At the DD-PBE0 on HSE06 geometries level, Hf on Al's site next to Li on Al's site in wurtzite AlN (space group P63mc) (charge 0, spin 1/2, about C1 symmetry, nucleus: N with 4 Al at 1.88 to 1.90 Å, 2.91 Å from the atom with the most spin) shows a ¹⁴N isotropic hyperfine coupling constant of 2.95 MHz, a nitrogen-14 anisotropic hyperfine parameter (A∥ − a)/2 of 2.19 MHz and a local spin population from Voronoi analysis of 0.037 electrons.
According to PBEsol on HSE06 geometries, substitutional vanadium on the B site in boron nitride (space group F-43m) (charge -1, spin 3/2, about C3v symmetry, nucleus: N with 4 B at 1.53 to 1.57 Å, 4.03 Å from the atom with the most spin, mean of 3 alike) has a ¹⁴N isotropic hyperfine coupling constant of 5.30 MHz, a nitrogen-14 anisotropic hyperfine parameter (A∥ − a)/2 of 0.13 MHz, a quadrupolar coupling constant C_Q for nitrogen-14 of -0.42 MHz and a local spin population from Voronoi analysis of 0.009 electrons.
At the DD-PBE0 on HSE06 geometries level, In on Ga's site next to Mg on Ga's site in wurtzite GaN (space group P63mc) (charge 0, spin 1/2, about C1 symmetry, nucleus: N with 3 Ga at 1.91 Å and 1 Mg at 2.05 Å, with the most spin) (remark: may not be the lowest state of this charge; the cell is far too small for this state; sensitive to the k-mesh) shows a ¹⁴N isotropic hyperfine coupling constant of 2.04 MHz, a nitrogen-14 anisotropic hyperfine parameter (A∥ − a)/2 of 3.72 MHz, a quadrupolar coupling constant C_Q for nitrogen-14 of -1.42 MHz and a local spin population from Voronoi analysis of 0.071 electrons.
According to HSE06 hybrid DFT, the B_Si–N_O pair in disilicon dinitride oxide (space group Cmc2_1) (charge 0, spin 1, about C1 symmetry, nucleus: N with 1 B at 1.59 Å and 1 Si at 1.80 Å, part of the defect and with the most spin) has a ¹⁴N isotropic hyperfine coupling constant of 24.9 MHz, a nitrogen-14 anisotropic hyperfine parameter (A∥ − a)/2 of -20.3 MHz, a quadrupolar coupling constant C_Q for nitrogen-14 of -3.58 MHz, an electric field gradient asymmetry parameter of 0.06, a local spin population from Voronoi analysis of 1.608 electrons and a spin-up minus spin-down s occupation in the atom's PAW sphere of 0.038 electrons.
At the PBEsol on HSE06 geometries level, the Mg_Si–Si_N pair in β-silicon nitride (space group P6_3/m) (charge 0, spin 1/2, on the N site with 3 Si at a mean 1.73 Å, about Cs symmetry, nucleus: N with 3 Si at 1.72 to 1.76 Å, 1.76 Å from the atom with the most spin, mean of 2 alike) shows a ¹⁴N isotropic hyperfine coupling constant of 16.3 MHz, a nitrogen-14 anisotropic hyperfine parameter (A∥ − a)/2 of 2.18 MHz, a quadrupolar coupling constant C_Q for nitrogen-14 of -1.99 MHz and a local spin population from Voronoi analysis of 0.047 electrons.